First-principles data

| Crystal | System | Theory | Remark | O 1s XPS binding energy shift (initial-state approximation) referenced to the mean of all O sites in the defect-free film [eV] | O 1s BE shift (initial state only, same atom, defective minus pristine) [eV] |
|---|---|---|---|---|---|
| amorphous InGaZnO₄ generated with a cooling rate of 270 K/ps | O atom (bonded to 1 In and 2 Ga; 2.91 Å from the defect) at an O vacancy holding two H (charge +2; as one H on metal and a hydroxyl; the missing O was bonded to 2 In and 2 Ga; nearest metals Ga at 1.8 Å, In at 2.0 Å, Ga at 2.4 Å, In at 2.6 Å and In at 3.7 Å) | DFT (r2SCAN) | not checked against measurements; a learned potential made the glass; without the cell's charged background, about 0.2 eV higher per unit of positive charge; with the core hole its sign may differ | 0.59 | 0.20 |